DFT results

## K3BP2 (No. 15)
LDA results
calculated smallest direct gap: 1.742 eV

## C6H18N8O6S2 (No. 2), (001) plane strained biaxially by -3.6%
mBEEF results
calculated smallest direct gap: 3.318 eV